Simulation summary

Crystal, System, Method, Remark, Result
Ta on B's site in free-standing monolayer h-BN, -, dielectric-dependent range-separated hybrid r2SCAN, the conduction band edge is a weakly bound state; such values missed their lab check, (+1/+2) double donor level below the conduction band 8.05 eV; (0/+1) donor level below the conduction band 4.15 eV; (-1/0) acceptor level below the conduction band 1.44 eV
"clean Si(001)-2×1, strained by +3.0% in its plane", "reaction As (adatom) + Si (top layer) → As (top layer) + Si (adatom) (an adatom's exchange into the top layer), 2.51 nm² cell", RPBE//r2SCAN+rVV10, not checked against measurements; a bare dimer is flat rather than buckled in some state; a structure isn't fully relaxed; its electronic state is in doubt; on this stretched face a flat dimer may be lower, reaction energy (negative = exothermic) -0.18 eV
tetragonal (P42/nmc) Hf0.5Zr0.5O2 co-doped with 3.12 at.% In and 3.12 at.% Ta (cation basis), "σ = 0, single SQS configuration, Hf15Zr15InTaO64", DFT-r2SCAN, not checked against measurements, pseudocubic short-axis length 5.076 Å; median of the three pseudocubic lattice parameters 5.077 Å; length of the longest pseudocubic cell edge 5.225 Å
hexagonal GaN, "F_i-P_N pair, in the q = +3 charge state", DFT-r2SCAN, "such values missed their lab check, which had only other elements", "ΔE_B(Ga 2p) w.r.t. perfect bulk (initial-state approx., 1 atom, 4.1 Å from defect center) 0.88 eV; ΔE_B(Ga 2p) w.r.t. perfect bulk (initial-state approx., 1 atom, 4.8 Å from defect center) 1.84 eV"
diamond cubic Si, "N_i defect, q = +1, no scattering by free electrons or holes", HSE06 (partly with r2SCAN force constants) + T-matrix and Boltzmann transport, "the same calculation in r2SCAN missed its lab check on dopants that give free carriers; from a small supercell, whose images affect the defect strongly", defect concentration for a 10% reduction in lattice thermal conductivity at room temperature 4.2e+18 cm⁻³; defect concentration for a 50% reduction in lattice thermal conductivity at room temperature 7.5e+19 cm⁻³
"amorphous Si2N2O (1.7 NH2/nm², 3.4 OH/nm², 3.4 NH/nm²)", "reaction O-H* + MoF6 → O-MoF5* + HF, A = 1.18 nm², P = 10 Pa", transition-state theory on HSE06-D3(BJ)//r2SCAN+rVV10, r2SCAN+rVV10 missed its lab check on sticking probabilities; its edge-sharing tetrahedra may be unusually reactive; one patch of a glass that a learned potential made; the slab has a lower form, log10 of the reverse rate constant in s⁻¹ at 250 °C 2.3; log10 of the reactive sticking coefficient at 250 °C -2.3
one Ga atom on free-standing monolayer 1H-MoS2 with a vacancy of one Mo and all its six S neighbours, -, HSE06+rVV10 on r2SCAN+rVV10 geometries, the same calculation in r2SCAN+rVV10 missed its lab check; the empty opening is metastable, "binding energy at the most stable site, relative to the free atom (positive = bound) 6.33 eV; energy at the most stable site relative to an adatom on the pristine sheet -4.83 eV"
Sn_Mo in free-standing monolayer 2H-MoS2, -, DFT-HSE06, -, most stable charge state for E_F at midgap 0.00 e; largest stable q (signed) 1 e; minimum stable charge state -2 e